compound	space group	case	method	remark	top optical phonon [cm⁻¹]
In5P2As2Sb	Cm	+1.6% uniaxial strain along [100], other dimensions held	PET-OMAD-S (machine-learned potential)	without LO-TO splitting	303
TaNi	No. 129	+0.75% biaxial strain in the (001) plane	HSE06 hybrid DFT	without LO-TO splitting	230
In4P3Sb	Pmm2	-	r2SCAN meta-GGA	without LO-TO splitting	321
Lu2In	No. 194	-	DFT (PBEsol)	without LO-TO splitting	144
Pb4SnTe5	R-3m	-3% biaxial strain in the (0001) plane	GFN1-xTB (tight binding)	without LO-TO splitting	202
InYO2	No. 166	-	SevenNet-l3i5 (machine-learned potential)	without LO-TO splitting	544
CsSiS3	P-1	-0.75% uniaxial strain along [100]	DFT (PBEsol)	without LO-TO splitting	550
WO3	No. 113	-1.5% biaxial strain in the (001) plane	DFT (PBEsol)	doubtful: the cell's symmetry or starting geometry may have kept it from a lower structure; without LO-TO splitting	1059
Zn2SeTe	No. 31	-	PET-OMAD-S (machine-learned potential)	without LO-TO splitting	214
HfTaMo2C4	No. 65	-	SevenNet-l3i5 (machine-learned potential)	without LO-TO splitting	666
WOBr3	No. 12	-2% uniaxial strain along [100]	rVV10	without LO-TO splitting	534
RbRhS2	R-3m	-	DFT (PBEsol)	without LO-TO splitting	323
rhombohedral V2O3	-	-1.2% biaxial strain in the (10-10) plane	r2SCAN meta-GGA	without LO-TO splitting	572
VNbSiGe	No. 25	-	HSE06 hybrid DFT	without LO-TO splitting	364
Ca4Bi6O13	No. 38	at 10 GPa	DFT (PBEsol)	without LO-TO splitting	690
CaIrGa3	No. 107	-	PET-OMat-S (machine-learned potential)	without LO-TO splitting	218